Computed values

formula, system, theory, remark, isotropic ³¹P hyperfine coupling a [MHz], axial ³¹P hyperfine coupling b (A∥ = a + 2b) [MHz]
gallium(III) phosphide, "gallium-site zinc paired with a phosphorus vacancy defect, charge +1, spin 1/2, about C3v symmetry, nucleus: P with 4 Ga at 2.36 Å, 5.79 Å from the atom with the most spin, mean of 6 alike", HSE06, this charge is never the stable one; the isotropic part lacks core polarization, 16.0, 1.29
indium(III) phosphide, "phosphorus-on-indium antisite paired with indium-site silicon, charge +2, spin 1/2, about Cs symmetry, nucleus: P with 1 Si at 2.29 Å and 3 In at 2.62 Å, 3.78 Å from the atom with the most spin", HSE06, the isotropic part lacks core polarization, 63.9, 10.3